* cubic gallium arsenide, $\mathrm{V_{Ga}}$ defect, charge -2, spin 1/2, about C3v symmetry, nucleus: As with 3 Ga at 2.45 to 2.46 Å, with the most spin: PBEsol on HSE06 geometries (remark: sensitive to the k-mesh; rough, as it's sensitive to the k-mesh) quadrupole coupling eQVzz/h of ⁷⁵As 35.5 MHz